PBEsol run on Zn at the Σ13 (510) symmetric tilt grain boundary about [001] in bcc Mo, 1 solute atom per 0.76 nm² (remark: the same calculation in r2SCAN missed its lab check) finished: energy change on moving the solute from a substitutional site in bulk Mo to the most stable segregation site = -0.57 eV
r2SCAN run on tin at the coincidence-lattice interface between the (001) faces of Mo and TiN, one solute atom per 0.79 nm², with TiN strained -0.7% and -0.7% to fit a 8:9 surface-cell match at 45° rotation (remark: not checked against measurements; an idealized interface, with no sites tried inside the TiN) finished: energy change on moving the solute from a substitutional site in bulk Mo to the most stable segregation site = -1.32 eV